HSE06 gives SrAg₂V₄O₁₂ (P4/nbm) a calculated bandgap energy of 3.32 eV.
r2SCAN gives YbMg₂N₂ (P-3m1) a ΔE_f of -0.98 eV atom⁻¹.
PBEsol gives TiVGeSi₃ (C2) a ΔE_f of -0.54 eV atom⁻¹.
HSE06 gives rock-salt MgSe (Fm-3m) a calculated smallest direct gap of 3.55 eV. As measured, MgSe (zinc blende, F-43m) has a band gap of 4.05 eV (300 K).
r2SCAN+rVV10 predicts that the (011) surface of LaCu₃SeS₂ (Pnma) has an ionization potential (IP) of 4.80 eV.
r2SCAN predicts that Zn3Mo2O9 (P21/m) has a ΔE_f of -1.93 eV atom⁻¹.
r2SCAN predicts that Ca₂PbSnSi₂O₁₀ (P2₁) has a mass per unit volume of 4.83 g/cc, a signed distance to the hull of all other phases (positive above) of 72 meV atom⁻¹ and an E_coh per atom of 5.48 eV atom⁻¹.
r2SCAN gives Ge₁₂Si₁₂O₄₇Se (P1) a ΔE_f of -2.31 eV atom⁻¹.
r2SCAN gives Y₂PaRu (Pnma) a net magnetic moment μ of 0.27 μB per atom.
r2SCAN predicts that Ba₂LuZrHO₅ (Cm) has a ΔE_f of -3.13 eV atom⁻¹.
r2SCAN predicts that Na₂Ag₃MgTe₄ (P-3m1) has a net magnetic moment μ of 0.00 μB per atom.
r2SCAN+rVV10 predicts that Sr₂CuSiI (P6₃/mmc) has a bulk modulus K of 40 GPa.
r2SCAN+rVV10 gives the (0001) surface of rhombohedral Bi (R-3m) a work function φ of 4.12 eV. Measurements on Bi (rhombohedral, R-3m) find a work function of 4.4 eV (photoelectric).
r2SCAN+U+rVV10 gives Ni4MnRe2As4TeO26 (P3) a bulk modulus K of 100 GPa.
r2SCAN+rVV10 predicts that Ca2Cd2As2Se (R-3m) has a shear modulus of 35 GPa and a Young modulus of 86 GPa.
r2SCAN+rVV10 gives the (100) surface of LiAl₅Sb₄Te₂ (Cm) a surface energy σ of 0.60 J m-2.
r2SCAN+U predicts that NiS₂O₇ (P2₁) has a shear modulus of 29 GPa and a Young modulus of 72 GPa.
r2SCAN gives TiPt₆Sb (R-3m) (NSP calculation) a ΔE_f of -0.52 eV atom⁻¹.
r2SCAN+rVV10 gives BaAgTeF (P4/mmm) a mass per unit volume of 6.51 g/cc, a signed distance to the hull of all other phases (positive above) of 42 meV atom⁻¹ and an E_coh per atom of 4.37 eV atom⁻¹.
HSE06 gives Cs₁₀LiBiCu₄Nb₄Te₂₀ (C2) a calculated fundamental gap including spin–orbit effects of 0.76 eV.
r2SCAN gives the (10-13) surface of Ti₉Mo₆N₁₄ (P6₃/mcm) a surface energy σ of 2.23 J m-2.
r2SCAN gives interstitial H in Mo2GeSi3 (P4mm) a change in the cell's net magnetic moment due to a single hydrogen interstitial of 0.00 μB.
HSE06 predicts that Ru3Ga2As5 (I-43m) has a calculated bandgap energy of 0.48 eV.
r2SCAN predicts that the (0001) surface of Ag₃HgAl₂ (P-6m2) has a surface energy σ of 0.72 J m-2.
HSE06 predicts that Ca9In10Ge12O48 (F222) has a calculated bandgap energy of 3.92 eV.
r2SCAN+rVV10 predicts that SnGe₂Si₂ (I-4) has a bulk modulus K of 75 GPa.
r2SCAN predicts that BiSiAsO₅ (Cc) has a shear modulus of 44 GPa and a Young modulus of 107 GPa.
r2SCAN predicts that the Hᵢ defect in TbMgPd (P-62m) (remark: 4f moments left out) has a binding energy of a single interstitial H atom of 0.42 eV, a change in cell volume induced by one extra hydrogen atom of 3.2 Å3 and a change in the cell's net magnetic moment due to a single hydrogen interstitial of 0.00 μB.
r2SCAN+U gives Ti₂VO₅ (C2/c) a mean linear CTE at room temperature (r2SCAN+U, full QHA) of 5.5 ×10⁻⁶ K⁻¹ and a proportion of the positive part of the thermal expansion coefficient α at room temperature cancelled by phonons with Grüneisen parameter γ < 0, from r2SCAN with a Hubbard U correction of 1 %.
HSE06 predicts that Li₆Cu₄Be₅TiSn₄S₂₀ (I-4) has a net magnetic moment μ of 0.00 μB per atom.
r2SCAN gives NaSr7Zn8O16 (Cm) (remark: the magnetic order is undecided) a net magnetic moment μ of 0.02 μB per atom.
HSE06+D3 predicts that HgZnGeS₄ (I-4) has a ΔE_f of -0.52 eV atom⁻¹.